Computed values

r²SCAN+rVV10 gives single-layer MoS2 contacted by Cd (0001) an energy per unit area to separate the interface into unrelaxed slabs of 0.506 J/m^2, an interlayer spacing at the contact of 3.11 Å, a work function Φ of the contact of 3.85 eV and a ΔE_vac on adding the sheet of 0.621 eV.